Computed values

According to r²SCAN, a Zn atom (bonded to 4 O; 3.04 Å from the defect) at interstitial H (charge -1; as a hydroxyl; nearest metals Zn at 2.5 Å, In at 2.7 Å, In at 2.9 Å, Zn at 3.0 Å and In at 3.4 Å) in amorphous InGaZnO₄ with a low mass density of 5.24 g cm⁻³ (remark: not checked against measurements; a learned potential made the glass; the structure isn't a minimum in HSE06; it may ionize in a larger cell; metals trap two of the electrons, and in HSE06 such forms are almost never as stable as charge +1; without the cell's charged background, about 0.2 eV higher per unit of positive charge; with the core hole its sign may differ) has a ΔEB(Zn 1s, initial state) with respect to the pristine-film Zn average of 0.17 eV and an initial-state chemical shift of the Zn 1s XPS binding energy from the same atom's defect-free value of -0.10 eV.